With r²SCAN, we obtain for La2BiRhO6 (space group P21/c) an elastic stiffness C46 of 7.2 GPa.
Calculations on TiRhPdIn (space group I-4m2) with r²SCAN yield a Ti 3d orbital occupancy per atom of 2.7, a centroid of the occupied Ti 3d PDOS (EF = 0) of -2.35 eV, a Rh 4d orbital occupancy per atom of 8.4, a centroid of the occupied Rh 4d PDOS (EF = 0) of -2.84 eV, a Pd 4d orbital occupancy per atom of 9.2 and a centroid of the occupied Pd 4d PDOS (EF = 0) of -3.94 eV.
Calculations on Tl2GeIBr3 (space group I4mm) with r2SCAN+rVV10 shifted to the HSE06 gap yield a long-wavelength refractive index of 2.59, a high-frequency dielectric constant of 6.72, a real refractive index (589 nm) of 2.69, a static electronic birefringence of 0.144, a birefringence at a wavelength of 589 nm of 0.065 and a photon energy hν at the 1 per micron onset of direct absorption of 1.46 eV.
With r²SCAN, we obtain for Ni7SnP2 (space group I4/mmm) an unscreened plasma frequency of 4.05 eV, a Fermi velocity vF (rms) of 3.50 ×10⁵ m/s, a ρλ of 12.2 ×10⁻¹⁶ Ω m², a min. plasma freq. of 3.08 eV, a highest plasma frequency ωp in any direction of 4.45 eV and a ρλ product along the best axis of 9.65 ×10⁻¹⁶ Ω m².
With r²SCAN, we obtain for ZnRu2O6 (space group P42/mnm) an average on-site plus induced spin moment μs per Ru of 2.21 μB.
Calculations on C32H32Br2N4Pd (space group P-1) with HSE yield a computed smallest direct gap of 3.74 eV and a computed electronic band gap Eg with SOC included of 3.66 eV.
Calculations on Mg5AgSn4 (space group P4/mmm) with r²SCAN yield an Ag 4d orbital occupancy per atom of 9.9, a centroid of the occupied Ag 4d PDOS (EF = 0) of -5.40 eV, a Sn 5s orbital occupancy per atom of 1.8, a centroid of the occupied Sn 5s PDOS (EF = 0) of -7.20 eV, a Sn 5p orbital occupancy per atom of 3.3 and a centroid of the occupied Sn 5p PDOS (EF = 0) of -3.10 eV.
With r2SCAN+rVV10, we obtain for Cd2Zn2Te3Se (space group C2) an incompressibility of 50 GPa.
With r²SCAN, we obtain for Ba11Os4O24 (space group I41/a) a magnetic moment per atom of 0.0 μB per atom.
Calculations on AcMo3(BO3)4 (space group R32) with r2SCAN+U yield a nearest-neighbour B–O distance of 1.36 Å, a nearest-neighbour Mo–O distance of 2.09 Å and a nearest-neighbour Ac–O distance of 2.53 Å.
Calculations on BiScTeO6 (space group P-31c) with r²SCAN yield an incompressibility of 139 GPa.
With r²SCAN, we obtain for CoSe5 (space group P2/m) a nearest-neighbour Co–Se distance of 2.38 Å and a Se–Se nearest-neighbor distance of 2.44 Å.